{"compound": "BiSb3Te2Se4", "system": "sheet", "method": "revPBE", "remark": "doubtful: it includes the strain energy of another functional's geometry", "E_mix (reference: BiSb3Te6 and BiSb3Se6 sheets of the same type) [meV atom⁻¹]": 14.96}
{"compound": "BiSb3TeSe5", "system": "sheet", "method": "PBEsol", "E_mix (reference: BiSb3Te6 and BiSb3Se6 sheets of the same type) [meV atom⁻¹]": 18.72}
{"compound": "BiSb3Te3Se3", "system": "two-dimensional crystal", "method": "PBEsol", "E_mix (reference: BiSb3Te6 and BiSb3Se6 sheets of the same type) [meV atom⁻¹]": 11.83}